Formula, System, Method, Remark, Interlayer spacing between the last cation layer of the film and the first electrode layer [Å], Buckling of the interfacial electrode plane [Å], Electrode Bader charge (half nearest the interface) [e/nm²], Average net Bader charge of the outermost O in the film [e], Largest outward offset of the film's O from its terminal cation layer [Å]
"short-circuited metal-insulator-metal stack (metal: Pt(111), insulator: wurtzite Zn0.67Mg0.33O(0001))", "8 cation planes thick, ordered alloy with zigzag chains of the rarer cation, fcc Pt strained to fit the film, abrupt single-domain model, at the interface that the polarization points toward", r2SCAN+rVV10, not checked against measurements, 2.40, 0.05, -3.21, -1.38, -0.67